DFT results

sapphire (aluminum oxide), complex of calcium incorporated on the aluminum sublattice and nitrogen incorporated on the oxygen sublattice (Ca_Al–N_O), charge -1, spin 1/2, about C1 symmetry, nucleus: Al with 5 O at 1.88 to 1.97 Å and 1 N at 1.96 Å, 1.96 Å from the atom with the most spin by hybrid DFT (HSE06) (remark: the isotropic part lacks core polarization) => ²⁷Al Fermi contact coupling A_iso -21.1 MHz, ²⁷Al anisotropic hyperfine constant b (A∥ = a + 2b) 1.10 MHz
aluminum nitride, complex of scandium incorporated on the aluminum sublattice and a vacancy on the nitrogen sublattice (Sc_Al–V_N), charge 0, spin 1/2, about Cs symmetry, nucleus: Al with 4 N at 1.86 to 1.90 Å, 3.26 Å from the atom with the most spin, mean of 2 alike by PBEsol on HSE06 geometries (remark: the isotropic part lacks core polarization) => ²⁷Al Fermi contact coupling A_iso 10.1 MHz, ²⁷Al anisotropic hyperfine constant b (A∥ = a + 2b) 0.81 MHz